Within LAK, Cu2 In1 S6 Sn2 Y1 in C2 (remark: doubtful: it includes the strain energy of another functional's geometry) is found to have a formation energy of -0.87 eV/atom.
InGaAl3As3Sb2 in C222 was studied in DFT (PBEsol), where its formation energy equals -0.22 eV/atom.
Within rev-vdW-DF2, Ag4 Mg5 Pd1 in P4/mmm (remark: doubtful: it includes the strain energy of another functional's geometry) is found to have a formation energy of -0.31 eV/atom.
Pd1 Sn2 Sr1 Zn1 in P4/nmm was studied in OFR2 (remark: doubtful: it includes the strain energy of another functional's geometry), where its formation energy equals -0.58 eV/atom.
Within DFT (r2SCAN), F6 K2 Li1 Rh1 in Fm-3m is found to have a formation energy of -2.70 eV/atom.
Within rVV10, I6 Li2 Pd1 in P-31m is found to have a formation energy of -0.95 eV/atom.
Within DFT (PBEsol), ordered In0.6Al0.4As0.8Sb0.2 in Imm2 is found to have a formation energy of -0.22 eV/atom.
Re2 Ta2 W3 in Cm was studied in vdW-DF-cx (remark: doubtful: it includes the strain energy of another functional's geometry), where its formation energy equals -0.12 eV/atom.
Within DFT (LDA), As1 La1 O8 Sc1 V1 in I-4m2 (remark: doubtful: it includes the strain energy of another functional's geometry) is found to have a formation energy of -2.93 eV/atom.
Ni1 Sn3 in P6_3/m was studied in hybrid DFT (HSE06) (remark: doubtful: it includes the strain energy of another functional's geometry), where its formation energy equals -0.01 eV/atom.
ordered Mg0.25Zn0.75Pd in P4/mmm was studied in hybrid DFT (HSE06), where its formation energy equals -0.77 eV/atom.
Y2VRh3 in R-3m was studied in PET-OMAD-S (machine-learned potential), where its formation energy equals -0.67 eV/atom.